First-principles data

PET-MAD-S 1.6 (machine-learned potential) gives In2Al2N3As (space group Pm) (-1% biaxial strain in the (001) plane) a softest optical mode frequency at q = 0 (negative if unstable) of 66.24 1/cm.

rVV10 gives CuAgS<sub>4</sub>O<sub>10</sub> (space group P-1) a softest optical mode frequency at q = 0 (negative if unstable) of 38.85 1/cm.